monoclinic C₁₂H₁₆Cl₂CuN₄O₄ [P2₁/c, No. 14] by r2SCAN+rVV10 -> energy above the convex hull 174 meV/atom, E_coh 4.68 eV per atom, crystallographic density D_x 1.80 g/cm^3
orthorhombic ordered Hf₀.₅Ti₀.₅NBr [Pmm2, No. 25] by r2SCAN+rVV10 -> energy above the convex hull 37 meV/atom, E_coh 5.78 eV per atom, crystallographic density D_x 5.84 g/cm^3, ΔH_f (incl. SOC) -1.754 eV per atom